[PBEsol at r²SCAN's lattice] cubic Y2O3 (Ia-3), Hf on Y's site next to Si on Y's site, charge -1, C1 symmetry: ⟨d(Si–O)⟩ over 2 O neighbors of the defect Si = 1.733 Å